Simulation summary

| Formula | Space group | Method | Result |
|---|---|---|---|
| RbTl2V3F12 | R-3m | r2SCAN+U shifted to the HSE06 gap | refractive index at 589 nm (E ⊥ c) 1.60; refractive index at 589 nm for light polarized along c 1.66 |
| ScPoBr | Pmmn | r2SCAN shifted to the HSE06 gap + SOC | refractive index n along [100] at λ = 589 nm 3.16; refractive index along the b axis at 589 nm 4.27; refractive index at 589 nm for light polarized along c 2.90 |